Calculations on a lanthanum atom occupying a barium lattice site in Ba2CaBi2 [Cmc21] (4a site, fractional coordinates 0, 0.04, 0, growth limit where the defect forms most readily) with r2SCAN+rVV10 with HSE06 band edges yield an E_f(q = +1, EF = E_VBM) of -0.15 eV and an E_f(q = 0, EF = E_VBM) of 1.19 eV.
With r2SCAN with HSE06 band edges, we obtain for a sulfur antisite on the zinc site in ordered ZnSe0.25S0.75 [P-43m] (at the chemical potential limit most favorable to the defect) an E_f(q = +3, EF = E_VBM) of 2.47 eV, an E_f(q = +2, EF = E_VBM) of 1.91 eV, an E_f(q = +1, EF = E_VBM) of 2.03 eV, an E_f(q = 0, EF = E_VBM) of 2.72 eV, an E_f(q = -1, EF = E_VBM) of 4.50 eV and an E_f(q = -2, EF = E_VBM) of 6.42 eV.
Calculations on a germanium atom occupying an arsenic lattice site in CaGa2As2 [P63/mmc] (at the chemical potential limit most favorable to the defect) with r2SCAN with HSE06 band edges yield an E_f(q = 0, EF = E_VBM) of -0.07 eV and an E_f(q = -1, EF = E_VBM) of -0.06 eV.
Calculations on a chromium atom occupying a copper lattice site in AgCu2SbS4 [I-42m] (at the chemical potential limit most favorable to the defect) with r2SCAN with HSE06 band edges (remark: further charges may be stable) yield an E_f(q = 0, EF = E_VBM) of 3.28 eV and an E_f(q = -1, EF = E_VBM) of 3.30 eV.